## NbGaCGe in R3m, rhombohedral
PBE results
unit-cell parameter a: 3.359 Å
c-axis length: 21.37 Å
density: 5.899 g/cm³
mean nearest-neighbour distance: 2.163 Å

## magnesium cadmium zinc oxide (MgCdZn₂O₄) in P4mm, tetragonal
rev-vdW-DF2 results
DOS near EF (about ±0.2 eV): 0.063 states/eV per atom

## potassium thallium bromide (KTlBr₂) in P3̄m1, trigonal
r²SCAN results
bulk modulus B: 18 GPa

## 6H-SiC in P63mc, started as P63mc
LAK results
calculated direct gap Eg,dir: 4.017 eV
experimental value: SiC (cubic, F-43m): smallest direct gap 6.0 eV (300 K)